{"formula": "LaAgGa", "sg": "P63/mmc", "xc": "DFT (PBEsol)", "D(E) averaged from about 0.2 eV below to about 0.2 eV above EF [states/eV per atom]": 0.874, "Hill-averaged shear modulus GH [GPa]": 27.45, "E_VRH [GPa]": 71.54, "elastic stiffness c11 [GPa]": 145.5, "elastic stiffness c12 [GPa]": 54.68, "elastic stiffness c13 [GPa]": 51.69}
{"formula": "PtP2O2", "sg": "R-3m", "xc": "DFT-LDA", "D(E) averaged from about 0.2 eV below to about 0.2 eV above EF [states/eV per atom]": 0.244}